- Y3Ru2Au (space group P4/mmm), (110) surface, 12.0 Å film: DFT (LDA) work function 3.39 eV
- F3 Ge1 K1, film, in (100) orientation,, thickness: approx. 14 Å, indexing: ordered cell: hybrid DFT (HSE06) computed E_gap 4.48 eV
- monoclinic Al6 As4 P1 Sb1 (space group Pm, No. 6), Se dopant on a Sb site (SeSb), 1-in-4 replacement: DFT (r2SCAN) computed largest energy gap near the Fermi level 1.545 eV, computed HOMO-LUMO gap 0.000 eV
- tetragonal Ge1 Si1 Ti2 V2 (space group P4mm, No. 99), Hf dopant on a vanadium site (Hf_V), 1-in-8 replacement: DFT (r2SCAN) cell parameter a 3.582 Å, lattice constant c 7.041 Å, ⟨d⟩ from the doped site to its 8 NNs 2.638 Å, atomic volume change ΔΩ/Ω_0 2.708 %
- orthorhombic Ba1 Ga6 Mg2 (space group Immm, No. 71): DFT (r2SCAN) cell parameter a 4.334 Å, lattice parameter b 7.632 Å, lattice constant c 11.97 Å, theoretical density 5.066 g/cc, average distance from each atom to its closest neighbor 2.651 Å, minimum interatomic distance 2.497 Å
- tetragonal Co1 Ir1 Pd6 Zn8 (space group I4/mmm, No. 139): DFT-PBEsol ΔE_f -0.44 eV per atom
- Cu1 Ni2 Sb1, film, in (110) orientation,, ≈10-Å-thick layer: DFT (LDA) mean density of states in a window of roughly ±0.2 eV centred on E_F 0.621 states/eV per atom
- Ti7FeIn4N4 (space group C2/m), close pair: DFT (r2SCAN) mean density of states in a window of roughly ±0.4 eV centred on E_F 0.506 states/eV per atom, spin polarization near the Fermi level -4.86 %, net spin magnetic moment per cell 6.42 μB, maximum local spin moment 2.975 μB
- (100) tetragonal Ge2 N1 Sc2 Y2 surface (space group I4/mmm, No. 139), 4.3 Å thick film: DFT (r2SCAN) specific surface energy 1.40 J m⁻²
- orthorhombic Ag2 Cd1 S4 Si1 (space group Pmn2_1, No. 31), Ga dopant on a Cd site (GaCd), 1-in-4 replacement: DFT (r2SCAN) net spin magnetic moment per cell 0.998 μB, maximum local spin moment 0.242 μB
- orthorhombic Ir1 O5 W1 (space group Amm2, No. 38), F dopant on an O site (FO) (next to 2 Ir and 1 W), 1-in-20 replacement: r2SCAN-L mean density of states in a window of roughly ±0.4 eV centred on E_F 0.323 states/eV per atom
- tetragonal Ag8 Cr1 (space group I4/mmm, No. 139): mBEEF mean density of states in a window of roughly ±0.4 eV centred on E_F 0.279 states/eV per atom, maximum local spin moment 4.099 μB